DFT results

NbZr2Si2 [P4/mbm], ε_[110] = -1.2%, uniaxial
functional: PBEsol
density of states within about 0.2 eV of the Fermi level: 0.409 states/eV per atom
energy relative to the unstrained cell: 2.313 meV/atom
uniaxial stress, positive in tension: -3.302 GPa

carbon dioxide [Pbcn], biaxially strained by -2.25% in the (100) plane
functional: HSE06+D3
lowest optical phonon at the zone centre (negative if imaginary): 28.16 cm⁻¹

Sn2PdAu4Ag [Pm]
functional: r²SCAN
lattice constant a: 4.450 Å
lattice constant b: 6.423 Å
lattice constant c: 5.242 Å
density: 13.74 g/cm³
mean distance to the nearest neighbour: 2.827 Å

COSe [R3m], same cell size and shape as COS
functional: rVV10
hole mass (harmonic mean over directions): 1.917 m_e
shear modulus (Hill average): 7.83 GPa
Young's modulus (Hill average): 20.34 GPa
elastic constant C11: 22.84 GPa
elastic constant C12: 10.91 GPa